Crystal & Case & Method & M_tot per cell [μ_B] & Maximum site-projected spin moment [μ_B] \\
\hline
cubic antiperovskite Na3OCl & point defect Pb_Na, 1 out of 24 & PBEsol & 0.999 & 0.256 \\